Simulation summary

We ran PBEsol on MnFeNiO₄ (Imma) (at 2.5 GPa) and found that its net magnetic moment μ is 0.14 Bohr magnetons per atom.
We ran SevenNet-0 (machine-learned potential) on a sheet of AsVSe4 and found that its average in-plane Young's modulus Y_2D is 14.26 N/m.
When 2H-SnS₂ (P-3m1) (-0.8% biaxial strain in the (0001) plane) is calculated with MACE-MPA-0+D3(BJ) (machine-learned potential), the total energy per atom referenced to zero strain is 1.629 meV/atom and the ⟨σ_∥⟩ (tension positive) is -1.497 GPa.
We ran PBEsol0 on Sc₂Ge₂Te₅ (P-3m1) (-0.5% uniaxial strain along [1-100]) and found that its calculated band gap is 1.62 eV.
We ran HSE06 on a two-dimensional crystal of MoSSe and found that its calculated smallest direct gap is 1.982 eV.
When CaCdZnSb₂ (P3m1) is calculated with PBEsol, the calculated band gap is 0.00 eV.
We ran PBE0 on SrAl₂HfO₆ (R32) (at 12 GPa) and found that its calculated smallest direct gap is 6.277 eV.
When InGa₂P₃ (Imm2) (-2% biaxial strain in the (001) plane) is calculated with HSE06@PBE, the calculated smallest direct gap is 2.189 eV.
We ran PBEsol on Hf₃SiO₈ (Fmm2) (on the lattice of Hf3TiO8) (remark: doubtful) and found that its effective mass of electrons is 1.37 m_e.
When Ti₂N₂O (Cmc2₁) (-3% uniaxial strain along [001]) is calculated with SevenNet-0 (machine-learned potential), the volume is 16.2 Å³/atom.
We ran PET-OMat-S (machine-learned potential) on Mg₄CuO₅ (I4/mmm) (+2% biaxial strain in the (001) plane) and found that its volume is 9.9 Å³/atom.
When SnGeSi₄ (Cm) (+2.4% uniaxial strain along [100], other dimensions held) is calculated with PBE, the calculated band gap is 0.00 eV.